Calculated properties

ordered Mg0.5Zn0.5S [Pna21, no. 33] by DD-r2SCANH with spin-orbit coupling → calculated bandgap 4.92 eV
CsAcNb2O7 [P4/mmm] by r2SCAN, harmonic → r2SCAN wavenumber of the lowest Γ-point optical phonon (negative when imaginary) 46 cm^-1, highest q = 0 phonon frequency from the analytic part of the r2SCAN dynamical matrix 936 cm^-1, softest cell-doubling zone-boundary phonon in r2SCAN (imaginary frequencies given as negative) 22 cm^-1, softest unstable phonon frequency calculated with the r2SCAN functional (negative, or 0 if there is none) 0 cm^-1, highest frequency in the r²SCAN phonon dispersion 936 cm^-1, average phonon frequency (r2SCAN) 311 cm^-1
Ni6Fe [R-3, no. 148] by r2SCAN → G 101 GPa, elastic modulus 261 GPa
Tl5SbO5 [Cmc21, no. 36] by r2SCAN → formation enthalpy -1.04 eV/atom
CoLi2SiO4 [Pna21, no. 33] by r2SCAN+U → formation enthalpy -2.45 eV/atom
ordered Mg0.75Hg0.25Te [P-43m, no. 215] by r2SCAN → lattice contribution to the thermal conductivity at 300 K, maximized over direction (Boltzmann equation, r2SCAN functional) 2.50 W/m·K, relative increase in r²SCAN κ_lat at T = 300 K on removing phonon-isotope scattering 2.1 %
full-Heusler SnFeCo2 by r2SCAN, with independent particles → thin-film extinction coefficient (k) at λ = 248 nm 1.74, Re(ñ) of the film at 248 nm 2.05
ZnCa3O [Pm-3m, no. 221] by r2SCAN+rVV10 → calculated bandgap 0.00 eV
Pd2Ca2Ge [C2/c, no. 15] by r2SCAN → r2SCAN resistivity of a square wire of width 8 nm at 300 K, including any spin-orbit correction 45.4 μΩ·cm, Drude relaxation time at 300 K (r2SCAN, with any spin-orbit correction) 8.6 fs, Ziman resistivity ρe-ph at T = 77 K (r²SCAN plus SOC correction, if any) 10.27 μΩ·cm, Drude plasma energy at the r2SCAN level, with any correction for the spin-orbit interaction 3.24 eV, r2SCAN phonon-limited temperature coefficient of resistivity α at 300 K with any correction for spin-orbit coupling 0.350 % per K, maximum-to-minimum directional resistivity ratio from r2SCAN with any spin-orbit coupling correction 4.80
CaGeB2O6 [R-3, no. 148] by r2SCAN → formation enthalpy -2.60 eV/atom
dolomite-type CaSnB2O6 by DD-r2SCANH with spin-orbit coupling → calculated bandgap 7.78 eV
ordered Mg0.25Cd0.5Zn0.25Te [I-4, no. 82] by AMSET without the carriers' screening of phonons (r2SCAN's bands fitted to HSE06's, with spin-orbit coupling) → Seebeck coefficient calculated with AMSET at 900 K and an electron concentration of 10¹⁹ cm⁻³ -196 uV/K, polar optical phonon scattering rate of electrons in the pure crystal at 900 K 106.1 per ps, POP share of the total electron scattering rate at 900 K (pure crystal) 94 %
SnAgF6 [P-1, no. 2] by HSEsol → calculated smallest valence-to-conduction band separation at the same k-point 2.97 eV, density 4.63 g cm⁻³, ΔE vs. competing phases -52 meV atom⁻¹
InAg6Mg3 [P21/m, no. 11] by G₀W₀@r2SCAN → hot-electron lifetime at 2 eV (G0W0) 15.6 fs, mean free path for inelastic scattering of 2 eV electrons at the G0W0 level 11.5 nm, mean free path for inelastic scattering of 5 eV electrons at the G0W0 level 2.96 nm, inelastic lifetime τ of 2 eV holes in the G0W0 approximation 10.9 fs, hot-hole inelastic mean free path λh at 2 eV from one-shot GW 10.4 nm
Ga4SnSe7 [Pc] by r2SCAN's bands fitted to HSE06's (with spin-orbit coupling) → energy gap Eg of the band structure used, at the HSE06+SOC level 2.57 eV
GaMg2AsN4 [Pmn21, no. 31], temperature: 300 by Boltzmann equation in PET-MAD, on a structure that the potential relaxed and DFT didn't → mean phonon thermal conductivity κph at 300 K from the Peierls-Boltzmann equation with a learned interatomic potential 60.23 W/m·K, highest principal lattice thermal conductivity at 300 K from the Peierls–Boltzmann equation with a machine-learned force field 67.00 W/m·K, lattice thermal conductivity along the least conductive direction at 300 K (BTE, machine-learned potential) 47.36 W/m·K, κL,max/κL,min at 300 K (MLIP, BTE) 1.41, average isotopically pure lattice thermal conductivity at 300 K (BTE, machine-learning potential) 62.24 W/m·K, average phonon linewidth-to-frequency ratio at 300 K from the Boltzmann transport equation with a machine-learned interatomic potential 0.51 %
ordered Ga0.5Al0.5Sb [I-42d, no. 122], temperature: 900, bands: hse06, carriers: electrons, doping: 19 by AMSET without the carriers' screening of phonons (r2SCAN's bands fitted to HSE06's, with spin-orbit coupling) → POP share of the total electron scattering rate at 900 K (pure crystal) 53 %, polar optical phonon scattering rate of electrons in the pure crystal at 900 K 23.9 per ps, σ (AMSET, ne = 10¹⁹ cm⁻³, T = 900 K) 190 S/cm, Seebeck coefficient calculated with AMSET at 900 K and an electron concentration of 10¹⁹ cm⁻³ -429 uV/K
AlW3 [Pm-3n, no. 223] by the bands' velocities (r2SCAN, with PBEsol's spin-orbit correction) → Drude plasma energy at the r2SCAN level, with any correction for the spin-orbit interaction 4.59 eV
SnCdTl2S4 [I-42m, no. 121] by r2SCAN+rVV10 (remark: without LO-TO splitting) → highest Γ-point phonon frequency 352 cm^-1
ZrV2O6 [Cm], start: HSE06 by spin-polarised G₀W₀@HSE06 (with r2SCAN+U's spin-orbit coupling added) → fundamental gap from one-shot GW on top of HSE06 including spin–orbit effects 2.07 eV, energy separation between spin-up and spin-down conduction band minima from one-shot GW on HSE06 with spin-orbit interaction 0.61 eV, onset of unoccupied d states measured from EC (G0W0+SOC, HSE06 starting point) 0.00 eV
Ni4La3As4 [Immm, no. 71] by r2SCAN → density 7.57 g cm⁻³, ΔE vs. competing phases 47 meV atom⁻¹, atomization energy per atom 4.85 eV/atom, total density of states (TDOS) at EF 0.44 per eV per atom
Sr2GeSe2S2 [Ama2, no. 40], temperature: 300 by HSE06 → maximum directional lattice thermal conductivity κ_lat at T = 300 K (BTE with HSE06 force constants) 0.79 W/m·K, average isotopically pure lattice thermal conductivity at 300 K (BTE, HSE06) 0.79 W/m·K, τ_4ph⁻¹/τ_tot⁻¹ for heat-carrying phonons at T = 300 K (HSE06, Boltzmann equation) 13.4 %, mean free path above which phonons carry half of the heat at 300 K (Boltzmann transport, HSE06) 14.6 nm, lattice thermal conductivity along the a axis at 300 K from the Boltzmann transport equation with HSE06 0.76 W/m·K, HSE06-BTE κl ∥ b at 300 K 0.78 W/m·K
Rb4As3 [Cmcm] by r2SCAN+rVV10 → cell volume per atom 36.0 A^3/atom
Al3LaCaO7 [P21, no. 4] by HSE06 → lattice thermal conductivity along the a axis at 300 K from the Boltzmann transport equation with HSE06 1.57 W/m·K, HSE06-BTE κl ∥ b at 300 K 1.92 W/m·K, κL,c (300 K, BTE, HSE06) 1.98 W/m·K, mean free path above which phonons carry half of the heat at 300 K (Boltzmann transport, HSE06) 7.1 nm, average isotopically pure lattice thermal conductivity at 300 K (BTE, HSE06) 1.83 W/m·K, τ_4ph⁻¹/τ_tot⁻¹ for heat-carrying phonons at T = 300 K (HSE06, Boltzmann equation) 17.6 %